DFT results

According to SCAN, scandium bismuth oxide (ScBiO₄) (Cmmm) has a mean atomic volume of 12.9 Å³/atom.